PET-MAD-S 1.6 (machine-learned potential) run on Hg6ZnS2Se5 in R3m, +2.25% shear strain between [0001] and [1-100] finished: lowest q = 0 optical phonon frequency ν_opt (minus sign if imaginary) = 13.58 1/cm
GGA-PBEsol run on Sc3PtZn3Si2 in #189 finished: electrical resistivity at 300 K = 37.5 μΩ-cm
MS0 run on W3MoRu2 in Cmmm (remark: doubtful: it includes the strain energy of another functional's geometry) finished: formation enthalpy = 0.17 eV per atom
GGA-PBEsol run on Cd2SrBr6 in #189 finished: calculated bandgap = 0.99 eV
r2SCAN+rVV10 run on VCrB2 in Amm2, at 5 GPa finished: calculated bandgap = 0.00 eV
GGA-PBEsol run on Na2HgSnS4 in #82 finished: volume per atom = 26.6 Å³ per atom
HSE run on V2CrMo2 in #107 finished: volume per atom = 13.5 Å³ per atom
r²SCAN run on In3AlAs2Sb2 in #25, uniaxial [010] strain of +2% finished: largest Sb–ligand distance in the first coordination shell = 2.804 angstrom, mean lateral strain ε_lat = -0.549 %
PBEsol+DMFT run on RhPdAg4 in #47 finished: largest long-lived d-shell local moment in the paramagnetic state = 0.295 Bohr magnetons, largest equal-time local magnetic moment of any d shell = 1.191 Bohr magnetons, ratio of the quasiparticle effective mass to the band mass = 1.356
rVV10 run on TiMo3S4Te4 in #156, uniaxial [11-20] strain of -0.5% (remark: without LO-TO splitting) finished: highest-frequency Γ mode without LO–TO splitting = 402 1/cm
MACE-MPA-0 (machine-learned potential) run on YScSn in #129 finished: lowest q = 0 optical phonon frequency ν_opt (minus sign if imaginary) = 68.49 1/cm
r2SCAN+rVV10 run on Cs2AuAs in #63 finished: volume per atom = 35.4 Å³ per atom